First-principles data

Sn2Mg in R32, no. 155, Mn_Mg defect, site fraction 1/8; LDA; near-EF spin polarization: -3.33 %; total spin magnetic moment of the cell: 3.765 μ_B; maximum local spin moment: 4.031 μ_B
InAu2Gd(110) slab in Fm-3m, no. 225, 4.9 Å thick; MS-PBEl (remark: doubtful); near-EF spin polarization: -2.98 %